According to r2SCAN+rVV10, (cyclopentadienyl)tris(dimethylamido)hafnium adsorbed on a full inhibitor layer of acetic acid (bound by AcOH → C2H3O2* + ½ H2; 6.7 per nm²), less one molecule per cell, on pristine Cu(111) (surface cell area 1.48 nm²) has a shortest distance from the molecule's H to an inhibitor's C of 2.45 angstrom, a vertical position of the precursor's Hf atom relative to the topmost non-hydrogen atom of the unperturbed layer, positive above of 2.7 angstrom and a Bader charge of the adsorbate of 0.01 e.